DFT results

Q: What does r²SCAN+rVV10 give for Ca6Zn2O in P2_1/c?
A: The Wulff shape elongation is 1.02, the Wulff shape flatness is 1.06, the surface area fraction of the dominant form on the equilibrium crystal shape is 13 %, the mean specific surface energy of the Wulff polyhedron is 0.706 J/m^2, the energy of formation for a particle 5 nanometres in size is -0.622 eV per atom and the Wulff shape sphericity Ψ is 0.96.

Task: estimate the r²SCAN+rVV10 result for chalcopyrite CdSiAs2 in I-42d.
Answer: Wulff shape elongation 1, Wulff shape flatness 1, surface area fraction of the dominant form on the equilibrium crystal shape 52 %, mean specific surface energy of the Wulff polyhedron 0.79 J/m^2, energy of formation for a particle 5 nanometres in size -0.037 eV per atom and Wulff shape sphericity Ψ 0.927

Q: What does r²SCAN+rVV10 give for V8N in P42/mnm?
A: The Wulff shape elongation is 1.03, the Wulff shape flatness is 1, the surface area fraction of the dominant form on the equilibrium crystal shape is 21 %, the mean specific surface energy of the Wulff polyhedron is 3.18 J/m^2, the energy of formation for a particle 5 nanometres in size is -0.098 eV per atom and the Wulff shape sphericity Ψ is 0.96.

Q: What does r²SCAN+rVV10 give for Cu2SnSeS2 in Imm2?
A: The Wulff shape elongation is 1.12, the Wulff shape flatness is 1.09, the surface area fraction of the dominant form on the equilibrium crystal shape is 43 %, the mean specific surface energy of the Wulff polyhedron is 0.505 J/m^2, the energy of formation for a particle 5 nanometres in size is -0.312 eV per atom and the Wulff shape sphericity Ψ is 0.91.

Q: What does r²SCAN give for Sr2Au6Si3 in P-62m (remark: with most of the surface rearranged)?
A: The Wulff shape elongation is 1.13, the Wulff shape flatness is 1, the surface area fraction of the dominant form on the equilibrium crystal shape is 55 %, the mean specific surface energy of the Wulff polyhedron is 0.84 J/m^2, the energy of formation for a particle 5 nanometres in size is -0.381 eV per atom and the Wulff shape sphericity Ψ is 0.95.

Task: estimate the r²SCAN result for Zr2TcIn in P4/mmm.
Answer: Wulff shape elongation 1, Wulff shape flatness 1.26, surface area fraction of the dominant form on the equilibrium crystal shape 23 %, mean specific surface energy of the Wulff polyhedron 1.71 J/m^2, energy of formation for a particle 5 nanometres in size -0.193 eV per atom and Wulff shape sphericity Ψ 0.95

Q: What does r²SCAN give for ScZrN2 in P4/mmm?
A: The Wulff shape elongation is 1.04, the Wulff shape flatness is 1, the surface area fraction of the dominant form on the equilibrium crystal shape is 68 %, the mean specific surface energy of the Wulff polyhedron is 1.52 J/m^2, the energy of formation for a particle 5 nanometres in size is -1.941 eV per atom and the Wulff shape sphericity Ψ is 0.81.

Task: estimate the r²SCAN+rVV10 result for Nb2NiSe5 in Cmcm.
Answer: Wulff shape elongation 1.25, Wulff shape flatness 3.27, surface area fraction of the dominant form on the equilibrium crystal shape 56 %, mean specific surface energy of the Wulff polyhedron 0.37 J/m^2, energy of formation for a particle 5 nanometres in size -0.763 eV per atom and Wulff shape sphericity Ψ 0.71

Task: estimate the r²SCAN+rVV10 result for Ta3Te2 in I4/mmm.
Answer: Wulff shape elongation 1, Wulff shape flatness 4.3, surface area fraction of the dominant form on the equilibrium crystal shape 66 %, mean specific surface energy of the Wulff polyhedron 0.55 J/m^2, energy of formation for a particle 5 nanometres in size -0.151 eV per atom and Wulff shape sphericity Ψ 0.67

Task: estimate the r²SCAN+rVV10 result for chalcopyrite MgSnAs2.
Answer: Wulff shape elongation 1.015, Wulff shape flatness 1, surface area fraction of the dominant form on the equilibrium crystal shape 41 %, mean specific surface energy of the Wulff polyhedron 0.81 J/m^2, energy of formation for a particle 5 nanometres in size -0.229 eV per atom and Wulff shape sphericity Ψ 0.95

Task: estimate the r²SCAN result for Li5Cu4P6 in Immm.
Answer: Wulff shape elongation 1.15, Wulff shape flatness 1.14, surface area fraction of the dominant form on the equilibrium crystal shape 34 %, mean specific surface energy of the Wulff polyhedron 0.76 J/m^2, energy of formation for a particle 5 nanometres in size -0.432 eV per atom and Wulff shape sphericity Ψ 0.92

Task: estimate the r²SCAN+rVV10 result for YZn3Ga in I4mm.
Answer: Wulff shape elongation 1, Wulff shape flatness 1.05, surface area fraction of the dominant form on the equilibrium crystal shape 40 %, mean specific surface energy of the Wulff polyhedron 1.48 J/m^2, energy of formation for a particle 5 nanometres in size -0.263 eV per atom and Wulff shape sphericity Ψ 0.96

Q: What does r²SCAN give for MnSi2 in P4/mmm?
A: The Wulff shape elongation is 1.03, the Wulff shape flatness is 1, the mean specific surface energy of the Wulff polyhedron is 1.652 J/m^2, the energy of formation for a particle 5 nanometres in size is -0.022 eV per atom and the Wulff shape sphericity Ψ is 0.93.

Task: estimate the r²SCAN+rVV10 result for KCuSe in P63/mmc.
Answer: Wulff shape elongation 1.02, Wulff shape flatness 1, mean specific surface energy of the Wulff polyhedron 0.49 J/m^2, energy of formation for a particle 5 nanometres in size -0.708 eV per atom and Wulff shape sphericity Ψ 0.94

Task: estimate the r²SCAN result for ZrTiCu in I4mm.
Answer: Wulff shape elongation 1, Wulff shape flatness 1.109, surface area fraction of the dominant form on the equilibrium crystal shape 39 %, mean specific surface energy of the Wulff polyhedron 1.96 J/m^2, energy of formation for a particle 5 nanometres in size 0.158 eV per atom and Wulff shape sphericity Ψ 0.96

Task: estimate the r²SCAN result for Mn2Zn5 in C2/c.
Answer: Wulff shape elongation 1.01, Wulff shape flatness 1.04, mean specific surface energy of the Wulff polyhedron 1.107 J/m^2, energy of formation for a particle 5 nanometres in size 0.065 eV per atom and Wulff shape sphericity Ψ 0.93